compound & space group & theory & shear modulus [GPa] & Young's modulus [GPa] \\
\hline
PdCeGe2 & Cmcm, no. 63 & r2SCAN & 39.7 & 104 \\
SnAlSc6B2 & Fm-3m, no. 225 & PBE & 64 & 153 \\
InSc & P4/mmm, no. 123 & r2SCAN & 40 & 100 \\
TiCrNaO4 & P2/m, no. 10 & r2SCAN & 55 & 137 \\
Re3B & C2/m, no. 12 & r2SCAN & 147.6 & 392 \\
CoMnO4H & Pc, no. 7 & r2SCAN+U & 141 & 341 \\
B2 AgSc & - & PBE & 31.4 & 83 \\
MgCu2-type W2Zr & - & PBE & 87 & 229 \\
Bi2CaXeO4 & P4/mmm, no. 123 & r2SCAN+rVV10 & 20.7 & 51 \\
IrLi2Si3 & P63/mmc, no. 194 & r2SCAN & 77 & 192 \\
Cd2B2O5 & P-1, no. 2 & r2SCAN+rVV10 & 32 & 88 \\
NiCN2 & P63/mmc, no. 194 & PBE & 50 & 132 \\